bismuth metasilicate (Cmc2_1, #36), vacant Si site / HSE06 hybrid DFT / (4+/3+) thermodynamic transition level above the valence band edge: 0.08 eV / (4+/3+) thermodynamic transition level below the conduction band edge: 3.94 eV / (+/0) thermodynamic transition level above the valence band edge: 0.71 eV / donor ionization energy (+/0): 3.32 eV / acceptor ionization energy (0/−): 1.95 eV / (0/−) thermodynamic transition level below the conduction band edge: 2.08 eV
BeAg2SiSe4 (I-4, #82), Ni at the Be position / DD-RSH-CAM / acceptor ionization energy (0/−): 2.84 eV / (0/−) thermodynamic transition level below the conduction band edge: 0.06 eV
defect chalcopyrite zinc gallium telluride (I-4, #82), vacant Te site / HSE06 hybrid DFT / (2+/0) thermodynamic transition level above the valence band edge: 0.44 eV / (2+/0) thermodynamic transition level below the conduction band edge: 1.37 eV / acceptor ionization energy (0/−): 1.42 eV / (0/−) thermodynamic transition level below the conduction band edge: 0.38 eV / (−/2−) thermodynamic transition level above the valence band edge: 1.49 eV / (−/2−) thermodynamic transition level below the conduction band edge: 0.31 eV
CaSr3O4 (Cmmm, #65), La at the Ca position / r2SCAN with HSE06 band edges / (+/0) thermodynamic transition level above the valence band edge: 4.79 eV / donor ionization energy (+/0): 0.02 eV
Zn2TeSe (P3m1), F on Te's site / HSE06 hybrid DFT / (+/−) thermodynamic transition level above the valence band edge: 1.36 eV / (+/−) thermodynamic transition level below the conduction band edge: 0.14 eV
Al3CuP2Se2 (P-4m2, #115), interstitial H / HSE06 hybrid DFT / (+/−) thermodynamic transition level above the valence band edge: 0.75 eV / (+/−) thermodynamic transition level below the conduction band edge: 1.15 eV
chalcopyrite CdSnP2 (I-42d), Cd on Sn's site / r2SCAN+rVV10 with HSE06 band edges / acceptor ionization energy (0/−): 0.07 eV / (0/−) thermodynamic transition level below the conduction band edge: 1.13 eV / (−/2−) thermodynamic transition level above the valence band edge: 0.39 eV / (−/2−) thermodynamic transition level below the conduction band edge: 0.81 eV
NbMg2LaN4 (Pmn2_1, #31), C at the N position, site at 0 0.14 0.53, multiplicity 2, Wyckoff letter a / r2SCAN with HSE06 band edges (remark: further charges may be stable) / acceptor ionization energy (0/−): 1.49 eV / (0/−) thermodynamic transition level below the conduction band edge: 2.02 eV
Y4C7 (P2_1/c, #14), N at the C position, at (0.21, 0.12, 0.95) on a 4e lattice site / DD-RSH-CAM / (+/0) thermodynamic transition level above the valence band edge: 1.11 eV / donor ionization energy (+/0): 0.01 eV
stannite copper cadmium tin selenide (I-42m, #121), Cd on the Cu site / r2SCAN with HSE06 band edges (remark: further charges may be stable) / (+/0) thermodynamic transition level above the valence band edge: 0.60 eV / donor ionization energy (+/0): 0.00 eV
2H-tungsten diselenide, interstitial Cr / HSE06 hybrid DFT (remark: further charges may be stable) / (2+/+) thermodynamic transition level above the valence band edge: 0.08 eV / (2+/+) thermodynamic transition level below the conduction band edge: 1.44 eV
zinc orthotitanate (P4_322, #95), vacant Zn site, site at 0 0.24 0, multiplicity 4, Wyckoff letter a / r2SCAN with HSE06 band edges / (3+/2+) thermodynamic transition level above the valence band edge: 0.51 eV / (3+/2+) thermodynamic transition level below the conduction band edge: 3.65 eV / (2+/+) thermodynamic transition level above the valence band edge: 0.79 eV / (2+/+) thermodynamic transition level below the conduction band edge: 3.37 eV